When Ta7S12 (Pnnm) is calculated with a learned potential, on slabs that it relaxed and DFT didn't, the mean surface energy γ of the equilibrium morphology (slabs relaxed by ML force field, not by DFT) is 1.17 J/m², the area fraction of the dominant facet family in the Wulff shape (MLIP-relaxed slabs, no DFT relaxation) is 30 %, the flatness of the Wulff construction from slabs optimized with a machine-learned interatomic potential and not with DFT is 1.37, the Wulff shape elongation (MLIP-relaxed slabs, no DFT relaxation) is 1.04 and the sphericity Ψ of the Wulff construction from slabs optimized with a machine-learned interatomic potential and not with DFT is 0.94.
When GaSnO2 (R-3m) is calculated with a learned potential, on slabs that it relaxed and DFT didn't, the mean surface energy γ of the equilibrium morphology (slabs relaxed by ML force field, not by DFT) is 0.641 J/m², the area fraction of the dominant facet family in the Wulff shape (MLIP-relaxed slabs, no DFT relaxation) is 66 %, the flatness of the Wulff construction from slabs optimized with a machine-learned interatomic potential and not with DFT is 1.16, the Wulff shape elongation (MLIP-relaxed slabs, no DFT relaxation) is 1 and the sphericity Ψ of the Wulff construction from slabs optimized with a machine-learned interatomic potential and not with DFT is 0.88.
When Ti4N3 (R-3m) is calculated with a learned potential, on slabs that it relaxed and DFT didn't, the mean surface energy γ of the equilibrium morphology (slabs relaxed by ML force field, not by DFT) is 2.11 J/m², the area fraction of the dominant facet family in the Wulff shape (MLIP-relaxed slabs, no DFT relaxation) is 87 %, the flatness of the Wulff construction from slabs optimized with a machine-learned interatomic potential and not with DFT is 1, the Wulff shape elongation (MLIP-relaxed slabs, no DFT relaxation) is 1.02 and the sphericity Ψ of the Wulff construction from slabs optimized with a machine-learned interatomic potential and not with DFT is 0.83.
We ran a learned potential, on slabs that it relaxed and DFT didn't on orthorhombic perovskite CaTiO3 and found that its mean surface energy γ of the equilibrium morphology (slabs relaxed by ML force field, not by DFT) is 1.30 J/m², its area fraction of the dominant facet family in the Wulff shape (MLIP-relaxed slabs, no DFT relaxation) is 46 %, its flatness of the Wulff construction from slabs optimized with a machine-learned interatomic potential and not with DFT is 1, its Wulff shape elongation (MLIP-relaxed slabs, no DFT relaxation) is 1.01 and its sphericity Ψ of the Wulff construction from slabs optimized with a machine-learned interatomic potential and not with DFT is 0.938.
We ran a learned potential, on slabs that it relaxed and DFT didn't on ordered Ga0.5Al0.5PO4 (P3_221) and found that its mean surface energy γ of the equilibrium morphology (slabs relaxed by ML force field, not by DFT) is 1.02 J/m², its area fraction of the dominant facet family in the Wulff shape (MLIP-relaxed slabs, no DFT relaxation) is 92 %, its flatness of the Wulff construction from slabs optimized with a machine-learned interatomic potential and not with DFT is 1.08, its Wulff shape elongation (MLIP-relaxed slabs, no DFT relaxation) is 1 and its sphericity Ψ of the Wulff construction from slabs optimized with a machine-learned interatomic potential and not with DFT is 0.84.